Calculated properties

Formula & Space group & Method & Result & measured \\
\hline
orthorhombic WO2 & Pnma & r2SCAN+U & mean linear CTE at 300 K (r2SCAN+U, full QHA) 3.9 ×10⁻⁶ K⁻¹; r²SCAN+U fraction of the positive part of CTE(300 K) compensated by modes with γ_i < 0 0.00 % & WO2 (P21/c): linear thermal expansion coefficient = 2.6 10⁻⁶/K (293 K) \\
BeFeSiO4 & R-3 & r2SCAN+U & mean linear CTE at 300 K (r2SCAN+U, full QHA) 3.0 ×10⁻⁶ K⁻¹; r²SCAN+U fraction of the positive part of CTE(300 K) compensated by modes with γ_i < 0 25 %; relaxation strength for thermoelastic damping at 300 K from r²SCAN+U 1.13 parts per thousand & - \\